HSE06 + transition-state theory with a kT/h prefactor run on a Si dangling bond (backed by two Si and one O) near the interface of HfSiO4 on Si(001), 0.6 Å into the Si from interface 2, the lower (001) face of Si against HfSiO4, total charge 0, reaction: Si-H → bare Si + H on a nearby anion (remark: one path at one site in one model; this method missed its lab check) finished: log10 of the ZPE-corrected forward rate constant in s⁻¹ at 125 °C = -18.2, log10 of the ZPE-corrected forward rate constant in s⁻¹ at 400 °C = -5.2, zero-point-corrected log10 of the reverse reaction rate in s⁻¹ at 125 °C = 6.3, zero-point-corrected log10 of the reverse reaction rate in s⁻¹ at 400 °C = 9.2